* O-covered Ir(111) (0.25 ML, fcc sites, 2×2), C atom (in CH3; bonded to 3 H, and to O of the surface) of reacted SiMe3(NMe2) (split into C4H12NSi (on Ir and O) and CH3 (on O)), areal coverage of 0.98 per square nanometer: RPBE ΔSCF on r2SCAN+rVV10 geometries (remark: its lab check passed, but had no case like this; other products may be lower) core-level C 1s binding energy (from the Fermi level, calibrated to one measured line) 286.13 eV
* gas-phase dissociation SeH(SMe) → SeH + SMe: ωB97M-V//ωB97X-D3(BJ) (remark: not checked against measurements) bond dissociation energy at 0 K 2.29 eV
* CH₃CH(CH₃)OH adsorbate on Ni(111): detailed balance with unit sticking on r2SCAN+rVV10//rev-vdW-DF2 (remark: the same calculation in rev-vdW-DF2 missed its lab check on binding energies) log10 of the desorption rate constant in s⁻¹ (200 °C) 7.5, log10 of the desorption rate constant in s⁻¹ (300 °C) 9.1, log10 of the desorption rate constant in s⁻¹ (400 °C) 10.1
* amorphous hydrogenated carbon (a-C:H) containing 36 at.% hydrogen (C₉₆H₅₄ model), reaction C=C + HF → C(F)-CH of one molecule with one C=C bond, at one 1.35 Å bond picked as typical, with the attacked C bonded to 3 C, and the double bond's other C to 1 H and 2 C at angles of 120° and 124° to the bond: PBE0-D3(BJ) on r2SCAN+rVV10 geometries (remark: barely checked against measurements; the glass is a bond-switching model; probably about 0.2 eV too low, to judge by coupled cluster on molecules) transition-state energy (relative to the free gas and the empty glass) 2.05 eV, activation barrier (from the molecule's lowest state beside the bond) 2.36 eV
* amorphous Al₂O₃ surface bearing 7.2 OH groups per nm², reaction O-H* + MoO2Cl2 → O-MoO2Cl* + HCl at a full inhibitor layer of dichlorodimethylsilane (bound by SiMe2Cl2 + H* → SiC2H6Cl* + HCl; 3.6 per nm²), less one molecule per cell,, lateral cell area 1.11 nm², under 10 Pa of gas: transition-state theory on ωB97M-V//r2SCAN+rVV10 (remark: not checked against measurements; one patch of a glass that a learned potential made; the slab has a lower form; with estimated vibrations) log10 of the net rate per site in s⁻¹, ignoring competing reactions (250 °C) -7.6, log10 of the net rate per site in s⁻¹, ignoring competing reactions (400 °C) -6.2, log10 of the net rate per site in s⁻¹, ignoring competing reactions (550 °C) -5.2
* TiAlN2 (I41/amd), interstitial O, most stable site, O takes a site of N and pushes that atom out, O next to 2 Al and 3 Ti and 1 N, host N displaced off the lattice sites, O taken from H2O with release of H2: PBEsol on rescaled r2SCAN geometries (remark: not checked against measurements) solution energy (without zero-point energy) 3.18 eV, solution energy (with zero-point energy from r2SCAN) 2.97 eV
* HfF₄(100) + 1 HfF₄ unit, ligand transfer F* + TiCl4 → Cl* + TiFCl3, which hands Cl to the added Hf atom (originally bonded to 6 F), 1.52 nm² surface cell: rev-vdW-DF2//r2SCAN+rVV10 (remark: r2SCAN+rVV10 missed its lab check on barriers; a higher saddle may lie on the way) activation barrier (from the adsorbed state) 0.10 eV, transition-state energy (relative to the separated reactants) -0.62 eV, reverse barrier (from the adsorbed products) 0.08 eV, overall barrier (largest rise from any state to a later one, desorption included) 0.79 eV
* asymmetric coincidence-site-lattice boundary Σ23 (5 -14 3)/(-5 -13 6) in bcc Mo, misoriented by 40.5°, with interstitial O, MLIP stability rank 3/86 (rank 1 most stable), solute coverage 0.66 atoms/nm²: r2SCAN + Landauer transport (remark: this method missed its lab check on pure metals' clean boundaries) specific resistance added to the clean boundary's 0.019 fΩ m², specific resistance 0.947 fΩ m², mean electron reflection probability (incident from the (5 -14 3) grain) 53.9 %, mean electron reflection probability (incident from the (-5 -13 6) grain) 53.2 %, Landauer conductance per area 0.5658 ×10¹⁵ S/m²